DFT results

Task: estimate the PBE+D3 result for the (110) surface of chalcopyrite CuInSe2 (space group I-42d) (4.1 Å film).
Answer: electron affinity 3.9 eV
In experiments on CuInSe2 (I-42d), the electron affinity is 4.58 eV.

Q: What does HSE06@PBE give for the (11-20) surface of SiGe (space group P3m1) (4.0 Å film, hydrogen-capped)?
A: The electron affinity is 2.7 eV.

Q: What does DFT (PBEsol) give for a (111)-oriented Cs2SnI6 surface (space group Fm-3m) (6.7 Å film)?
A: The electron affinity is 5.1 eV.

Q: What does HSE06@PBE give for a (11-20)-oriented ordered In0.75Al0.25P surface (space group P3m1) (6.1 Å film)?
A: The electron affinity is 4.1 eV.

Q: What does DFT (PBEsol) give for a film with its surfaces parallel to the (110) planes of AlAs (about 14 Å thick)?
A: The electron affinity is 4.6 eV.

Q: What does DFT (PBE) give for a (100)-oriented PbS2 surface (space group I4/mcm) (12.1 Å film)?
A: The electron affinity is 4.3 eV.

Q: What does PBE+D3 give for a (010)-oriented chalcostibite CuSbS2 surface (9.6 Å film)?
A: The electron affinity is 4.3 eV.
In the lab, CuSbS2 (Pnma) shows an electron affinity of 3.43 eV (XPS).

Q: What does DFT (PBE) give for a (100)-oriented ordered GaP0.5As0.5 surface (space group C2/m) (19.7 Å film)?
A: The electron affinity is 4.4 eV.

Q: What does optB88-vdW give for a (100)-oriented InAl2P3 surface (space group I-4m2) (7.9 Å film)?
A: The electron affinity is 4.4 eV.

Task: estimate the DFT (PBE) result for a two-dimensional crystal of GeS.
Answer: electron affinity 3.3 eV

Q: What does HSE06@PBE give for a two-dimensional crystal of HfSSe (space group P21/m) (1 layer)?
A: The electron affinity is 4.6 eV.

Task: estimate the r2SCAN meta-GGA result for Si substituting for Ga in a sheet of GaTeCl (1 in 12) (remark: doubtful).
Answer: electron affinity 4.6 eV

Q: What does DFT (PBE) give for a (11-20)-oriented AlBN2 surface (space group P3m1) (8.6 Å film)?
A: The electron affinity is 2.4 eV.

Q: What does WC give for a two-dimensional crystal of CdPb2Br6?
A: The electron affinity is 4.0 eV.

Q: What does optB86b-vdW give for a two-dimensional crystal of InS (space group P63/mmc) (4 layers)?
A: The electron affinity is 5.0 eV.

Q: What does PBE+D3(BJ) give for a two-dimensional crystal of 2H beta-GaSe (2 layers)?
A: The electron affinity is 4.0 eV.
In experiments on GaSe (phase not stated), the electron affinity is 3.35 eV.